[r2SCAN meta-GGA] L12 HfAl3: density ρ = 6.43 g/cm^3, decomposition energy (negative if stable) = 30 meV atom⁻¹, cohesive energy E_c = 4.69 eV per atom, N(E_F) = 0.41 per eV per atom [experimental value: HfAl3 (I4/mmm): density = 6.31 g/cm³ (X-ray)]
[r2SCAN meta-GGA] WRh3 (P63/mmc): density ρ = 14.57 g/cm^3, decomposition energy (negative if stable) = -46 meV atom⁻¹, cohesive energy E_c = 6.34 eV per atom, N(E_F) = 0.75 per eV per atom
[r2SCAN meta-GGA] L10 PtZn: density ρ = 15.29 g/cm^3, decomposition energy (negative if stable) = -79 meV atom⁻¹, cohesive energy E_c = 4.21 eV per atom, N(E_F) = 0.21 per eV per atom
[r2SCAN meta-GGA] ordered Mg0.4Zn0.6Se0.2S0.8 (I-4m2): density ρ = 3.51 g/cm^3, decomposition energy (negative if stable) = 41 meV atom⁻¹, cohesive energy E_c = 3.41 eV per atom
[r2SCAN meta-GGA] Pt5TlSi (P4/mmm): density ρ = 17.63 g/cm^3, decomposition energy (negative if stable) = 15 meV atom⁻¹, cohesive energy E_c = 5.40 eV per atom, N(E_F) = 0.43 per eV per atom
[GGA-PBEsol] KTaF6 (Fm-3m): density ρ = 2.94 g/cm^3
[r²SCAN+rVV10] CsPbBr3 (Cmcm): density ρ = 5.17 g/cm^3, decomposition energy (negative if stable) = 10 meV atom⁻¹, cohesive energy E_c = 3.15 eV per atom [experimental value: CsPbBr3 (orthorhombic, Pnma): density = 4.86 g/cm³]
[r²SCAN+rVV10] cubic LiZnSb: density ρ = 5.35 g/cm^3, cohesive energy E_c = 2.47 eV per atom [experimental value: LiZnSb (GaGeLi type, P63mc): density = 5.222 g/cm³]